Simulation summary

Task: estimate the rev-vdW-DF2 result for the elementary step SiF3CH3* → SiF2CH3* + F* at the Si/Ti-terminated (0001) surface of Ti5Si3 (remark: the program warned about an electronic state).
Answer: silicon-fluorine distance in the activated complex (bond being broken) 2.14 Å, ν‡ (magnitude of the imaginary frequency, fixed slab) 95 cm⁻¹, q_Bader(ads) at the TS -1.23 e and ΔZPE‡ (forward) -0.01 eV